{"formula": "intermetallic Mg4RhPtIn2", "sg": "P-6m2", "xc": "r2SCAN meta-GGA", "Pt–In nearest-neighbor distance [Å]": 2.67, "Rh–In nearest-neighbor distance [Å]": 2.67, "Mg–Rh nearest-neighbor distance [Å]": 2.73, "Mg–Pt nearest-neighbor distance [Å]": 2.76}
{"formula": "Rb2TcCl2F4", "sg": "C2/m", "xc": "r2SCAN meta-GGA", "2p-projected electron count per F site in the occupied bands": 5.6, "occupied F 2p band center relative to the valence band maximum [eV]": -3.89}
{"formula": "intermetallic La2MnIr3", "sg": "R-3m", "xc": "r2SCAN meta-GGA", "5d-projected electron count per La site in the occupied bands": 2.4, "lanthanum 5d band centre (filled states only, Fermi level at zero) [eV]": -2.95, "4f-projected electron count per La site in the occupied bands": 0.3, "lanthanum 4f band centre (filled states only, Fermi level at zero) [eV]": -2.13, "3d-projected electron count per Mn site in the occupied bands": 5.5, "manganese 3d band centre (filled states only, Fermi level at zero) [eV]": -2.98}
{"formula": "BaCuZn", "sg": "C2/m", "xc": "r2SCAN meta-GGA", "absorption cross section per unit volume of a small sphere in water from 400 to 700 nm [μm²/μm³]": 27, "absorption cross section per unit volume of a small sphere in water from 700 to 1350 nm [μm²/μm³]": 5.4}
{"formula": "Ti4AlN2", "sg": "Cmcm", "xc": "r2SCAN meta-GGA", "average volume of titanium atoms by Bader partitioning [Å³]": 10.6, "average volume of aluminum atoms by Bader partitioning [Å³]": 21.3, "average volume of nitrogen atoms by Bader partitioning [Å³]": 11.9}
{"formula": "SrLa2Zn", "sg": "P4mm", "xc": "r2SCAN meta-GGA", "Sr 4d PDOS at EF (states/eV/Sr atom)": 0.70, "La 5d PDOS at EF (states/eV/La atom)": 1.07, "La 4f PDOS at EF (states/eV/La atom)": 0.12, "Zn 3d PDOS at EF (states/eV/Zn atom)": 0.009}
{"formula": "scandium magnesium carbide (Sc2MgC)", "sg": "R-3m", "xc": "r2SCAN meta-GGA", "stiffness matrix element C11 [GPa]": 170, "stiffness matrix element C12 [GPa]": 42.9, "stiffness matrix element C13 [GPa]": 15.9, "stiffness matrix element C33 [GPa]": 130, "stiffness matrix element C44 [GPa]": 26.5, "stiffness matrix element C14 [GPa]": 10.8}
{"formula": "ordered Mg0.5Zn0.5Te", "sg": "Cm", "xc": "r²SCAN+rVV10", "modulus of rigidity (G) [GPa]": 17.0, "tensile modulus [GPa]": 45.3, "Poisson's ratio": 0.33, "volumetric mass density [g/cc]": 4.66, "incompressibility K [GPa]": 44.3, "elastic anisotropy index Aᵁ": 0.20}